DFT results

| compound | symmetry | functional | result |
|---|---|---|---|
| K₂AuBi | Cmcm, no. 63 | r²SCAN+rVV10 | formation enthalpy -0.5 eV per atom |
| Nb2TeO8 | C2/m | DFT (r2SCAN) | average Bader charge of Nb 2.83 e; average Bader charge of Te 3.62 e; average Bader charge of O -1.16 e |
| Sc₈IrAu₂ | C2/m, no. 12 | DFT (r2SCAN) | bare plasma frequency ωpl 1.33 eV; rms band velocity at the Fermi level 2.03 ×10⁵ m/s; bulk resistivity × electron mean free path 60.3 ×10⁻¹⁶ Ω m²; min. plasma freq. 1.25 eV; maximum plasma energy ħω_p 1.47 eV; ρ × λ (best axis) 52.2 ×10⁻¹⁶ Ω m² |
| Ca₄Co₃In₁₆ | P4/mmm, no. 123 | DFT (r2SCAN) | number of 3d electrons per cobalt atom in filled states 8.0; centroid of the occupied Co 3d PDOS (EF = 0) -1.33 eV; number of 5s electrons per indium atom in filled states 1.2; centroid of the occupied In 5s PDOS (EF = 0) -5.40 eV; number of 5p electrons per indium atom in filled states 2.2; centroid of the occupied In 5p PDOS (EF = 0) -2.90 eV |
| C16H19BrO3 | P-1 | r²SCAN+rVV10 | number of 4p electrons per bromine atom in filled states 5.0; Br 4p-band center vs. VBM (occupied states) -2.14 eV |
| BaMg₄Si₃ | P4/mmm, no. 123 | DFT (r2SCAN) | L* (CIELAB colour) 76; color coordinate a* -1; b* (CIELAB color) -3; C* (CIELAB color) 3 |
| Mn₃VCl₈ | R3̄m, no. 166 | r²SCAN+U+rVV10 | volume 23 Å³/atom |
| RbCuScSe₃ | Cmcm, no. 63 | r²SCAN+rVV10 | closest Cu–Se contact distance 2.38 Å; closest Sc–Se contact distance 2.70 Å; closest Rb–Se contact distance 3.41 Å |